Computed values

formula, symmetry, system, theory, remark, result, experiment
S6Sn, P-1, -, r²SCAN+rVV10, -, mass per unit volume 2.71 g/cc; signed distance to the hull of all other phases (positive above) 27 meV/atom; cohesive energy 3.33 eV/atom, -
CoGa2LiNi4, R-3m, -, GGA-PBEsol, -, enthalpy of formation -0.25 eV/atom, -
anti-Ruddlesden-Popper Ca4Sb2O, I4/mmm, -, "diffusion Monte Carlo on cohesion (with LDA's fixed nodes, against r²SCAN+rVV10)", -, DMC correction to E_coh -0.34 eV/atom, -
Co8La3Tl2(0001), P-3m1, another cut of the same face, r²SCAN, -, surface energy per unit area 0.64 J m-2, -
NTi6, P-31c, -, r²SCAN, -, shear modulus 59 GPa; Young modulus 154 GPa, -
Mg2N5OSc3Zr(101), Pm, -, r²SCAN, -, surface energy per unit area 1.25 J m-2, -
Ce2Cl5F2, Cmmm, -, r²SCAN+U, the magnetic order is undecided, net magnetic moment μ 0.11 μ_B/atom, -
CuHfTaTe5, C2/m, -, r²SCAN+rVV10, -, volume 28.5 Å³ per atom, -
FeGaGe2, R-3m, -, r²SCAN, the magnetic order is undecided, largest atomic magnetic moment 2.72 Bohr magnetons; spontaneous magnetization 0.38 T; abs((N_↑ − N_↓)/(N_↑ + N_↓)) at EF 14 %; energy gain of the FM state over the most stable alternative spin configuration 1 meV per magnetic atom, -
CCoCr3GeNi(100), F-43m, -, r²SCAN, -, E_vac − EF 3.91 eV, -
ThFe2SiC, Cmcm, -, r²SCAN, -, bulk modulus 145 GPa, -
pyrochlore Mn2O7Sb2, -, -, r²SCAN+U, -, shear modulus 97 GPa; Young modulus 246 GPa, -
MnVN, P4/nmm, -, r²SCAN, -, bulk modulus 173 GPa, -
Co4LaRu(201), Cmmm, -, GGA-PBEsol, -, surface energy per unit area 2.00 J m-2, -
MgZnS2, Pnma, -, r²SCAN, -, volume 18.4 Å³ per atom, -
Mg3O5Ta, P21/m, -, r²SCAN, -, enthalpy of formation -2.84 eV/atom, -
AlS3Ti, P2/c, -, r²SCAN+rVV10, -, net magnetic moment μ 0.02 μ_B/atom, -
Cr2Rb3Se4, C2/c, -, r²SCAN+rVV10, -, calculated electronic band gap 0.06 eV, -
HgSe5Zn4, I-4, selenium-site vacancy, "r²SCAN+rVV10, against HSE06's band edges", -, donor ionisation energy (EC − ED) 1.26 eV; ionisation energy of the defect's deepest level with respect to the closer band edge 0.58 eV, -
Bi3NiO6, P-1, -, r²SCAN+U+rVV10, -, enthalpy of formation -1.26 eV/atom, -
Ni2Y(10-12), P63/mmc, non-spin-polarized, r²SCAN, -, surface energy per unit area 1.46 J m-2, -
CaTiSe2, P21/m, -, r²SCAN, -, mass per unit volume 4.53 g/cc; signed distance to the hull of all other phases (positive above) 73 meV/atom; cohesive energy 4.69 eV/atom; electronic DOS g(EF) 0.02 per eV per atom, -
CrIn2Ti5, I4/mcm, "u: 5.9, double counting: fixed, bands: pbesol, kelvin: 600", "PBEsol+DMFT at 600 K with U = 5.9 eV and a fixed double counting, paramagnetic", -, paramagnetic DMFT band gap 0.0 eV; DMFT mass enhancement 1.40; coefficient of the T-linear electronic heat capacity per formula unit in DMFT 29.5 mJ/(mol K²); largest PM-state long-lived site magnetic moment along one axis calculated with DMFT 0.31 Bohr magnetons; largest instantaneous local magnetic moment along one axis from DMFT 2.13 Bohr magnetons, -
MnP-type CoP, -, -, GGA-PBEsol, -, mass per unit volume 6.75 g/cc; electronic DOS g(EF) 0.50 per eV per atom, density = 6.24 g/cm³ (MnP type)
Be4MgO5, R3m, -, r²SCAN, -, bulk modulus 191 GPa, -
CoFe5Pt2, R-3m, -, r²SCAN, -, net magnetic moment μ 2.27 μ_B/atom, -
Mo3O5, C2/m, -, r²SCAN+U, -, mass per unit volume 5.99 g/cc; signed distance to the hull of all other phases (positive above) 138 meV/atom, -
CoFe6Rh5, Immm, -, r²SCAN, -, shear modulus 85 GPa; Young modulus 224 GPa, -
MgMn3Te6(10-11), P-31c, -, r²SCAN, -, surface energy per unit area 0.32 J m-2, -
As2Mn3Pt, I-42d, -, r²SCAN, -, net magnetic moment μ 0.83 μ_B/atom, -
half-Heusler AsLiMn(110), -, -, r²SCAN+rVV10, -, surface energy per unit area 0.90 J m-2, -
BNTa3(023), Cmcm, -, r²SCAN, -, E_vac − EF 4.38 eV, -